tetragonal AlGa2Sb3 (space group #119)
functional: optB88-vdW
volume per atom: 30.6 Å³ per atom

Co3Cu2 (space group Immm), +1.6% uniaxial strain along [100]
functional: LDA
longest Cu bond length in the first coordination shell: 2.474 Å
strain averaged over the two transverse directions: -0.511 %

tetragonal CNNbTi (space group #123)
functional: PBEsol
volume per atom: 10.2 Å³ per atom

NbMnCoAl (space group F-43m), -1.5% biaxial strain in the (001) plane, other dimensions held
functional: PW91
lowest ω_opt(Γ) (< 0 if imaginary): 222.7 1/cm

Al2AsSb (space group R3m), +2% biaxial strain in the (11-20) plane
functional: rVV10
ΔE vs. the undeformed cell: 7.585 meV atom⁻¹
average in-plane stress (σ_xx + σ_yy)/2 (tensile > 0): 2.192 GPa

monoclinic BiFeO6Sc2 (space group #8), biaxially strained by +2% in the (001) plane
functional: PBE
largest atomic spin magnetic moment: 4.297 μ_B

tetragonal barium hafnium sulfide (space group #99)
functional: PBEsol
remark: without LO-TO splitting
ω_max(Γ): 346 1/cm

Al2InN3 (space group Cmc21), +3% biaxial strain in the (001) plane, other dimensions held
functional: MACE-MPA-0 (machine-learned potential)
remark: without LO-TO splitting
ω_max(Γ): 649 1/cm

CuAu-ordered AsGa2Sb (space group #115), biaxially strained by +1.6% in the (100) plane
functional: PET-OMat-S (machine-learned potential)
ΔE vs. the undeformed cell: 4.641 meV atom⁻¹
average in-plane stress (σ_xx + σ_yy)/2 (tensile > 0): 1.684 GPa

monoclinic IrSi4V2Zr (space group #6)
functional: PBE
density of states within about 0.2 eV of the Fermi energy: 0.547 states/eV per atom

SnSi3 (space group Fmm2), +2% uniaxial strain along [001]
functional: PBEsol
lowest ω_opt(Γ) (< 0 if imaginary): 90.32 1/cm

monoclinic CNaO2 (space group #14)
functional: PBEsol
ε_s: 5.7